First-principles data

Q: What does r2SCAN give for monoclinic NaHClBr (space group No. 8) (remark: doubtful: two programs disagree under PBEsol)?
A: The minimum distance from Cl to its nearest neighbors is 1.430 Å and the maximum first-shell bond length around chlorine is 1.430 Å.

Task: estimate the r2SCAN+rVV10 result for monoclinic TaGaSeCl$_{4}$ (space group No. 5).
Answer: minimum distance from Cl to its nearest neighbors 2.349 Å and maximum first-shell bond length around chlorine 2.364 Å

Task: estimate the HSE06+D3 result for monoclinic SiBr$_{2}$Cl (space group No. 12).
Answer: minimum distance from Cl to its nearest neighbors 2.031 Å and maximum first-shell bond length around chlorine 2.031 Å

Q: What does r2SCAN give for monoclinic Cl1 N3 Pb1 (space group #11)?
A: The minimum distance from Cl to its nearest neighbors is 2.941 Å and the maximum first-shell bond length around chlorine is 3.528 Å.